First-principles data

r²SCAN run on Ba2RuO5(OH) in Cm finished: energy of formation = -1.88 eV per atom
r²SCAN run on LaFe4Al in Cmmm finished: energy of formation = -0.04 eV per atom
r2SCAN+rVV10 run on CaBi2O4 in R-3m finished: energy of formation = -1.82 eV per atom
r²SCAN run on Sc4SiAsSe2 in P2/m finished: energy of formation = -1.56 eV per atom
r²SCAN run on TaSiP in P4/nmm finished: energy of formation = -0.66 eV per atom
r²SCAN run on Co2Rh7 in P-31m finished: energy of formation = 0.03 eV per atom
r2SCAN+rVV10 run on KCeAuTe3 in P2_1/m finished: energy of formation = -1.07 eV per atom
r²SCAN run on LaNi2GeN in Cmcm finished: energy of formation = -0.75 eV per atom
r²SCAN run on FeRh4ZnGa2 in P4/mmm finished: energy of formation = -0.62 eV per atom
r2SCAN+rVV10 run on C6PF15 in R-3 finished: energy of formation = -1.57 eV per atom
r²SCAN run on Y2Pt2Ga in Immm finished: energy of formation = -1.19 eV per atom
r2SCAN+rVV10 run on Sc4SnBiTe2 in P2/m finished: energy of formation = -1.08 eV per atom
r²SCAN run on SmPdSn in Pnma finished: energy of formation = -0.99 eV per atom
r²SCAN run on Mn2AlSi in I4/mmm finished: energy of formation = -0.31 eV per atom
r2SCAN+rVV10 run on C8H8ClCuN2 in P-1 finished: energy of formation = -0.13 eV per atom
r2SCAN+rVV10 run on K2CdNpSe4 in P2/m finished: energy of formation = -1.39 eV per atom
r²SCAN run on Bi2W3O10(TeO3)2 in C2/c finished: energy of formation = -1.82 eV per atom
r²SCAN run on Sc5Rh2Pt in I4/mcm finished: energy of formation = -0.88 eV per atom
r²SCAN run on Rh8Pt2Al in C2/m finished: energy of formation = -0.21 eV per atom
r²SCAN run on K2GeSi6O15 in Cc finished: energy of formation = -2.80 eV per atom
r²SCAN run on Nb5MoMn4 in P4/mmm finished: energy of formation = 0.02 eV per atom
r²SCAN run on La3PdZn in C2/m finished: energy of formation = -0.45 eV per atom
r2SCAN+rVV10 run on PdTeO3 in C2/m finished: energy of formation = -0.84 eV per atom
r²SCAN run on Rb2IrTe3O12 in C2/m finished: energy of formation = -1.26 eV per atom